At the PBEsol level, the (110) IrPtCoAl3 surface (space group P4mm) (t_film = 8.1 Å) shows a specific surface energy of 2.12 J/m2.
At the PET-OMat-S (machine-learned potential) level, the (010) PtNiSi2 surface (space group Pmc2_1) (t_film = 11.7 Å) shows a specific surface energy of 1.83 J/m2.
At the rigid-ion Morse (force field) level, the (001) Mg2ZnO3 surface (space group Immm) (t_film = 17.9 Å) shows a specific surface energy of 1.99 J/m2.
According to PET-OMAD-S (machine-learned potential), the (010) surface of CdAs (space group Pbca) (3.9 Å film) has a specific surface energy of 0.43 J/m2.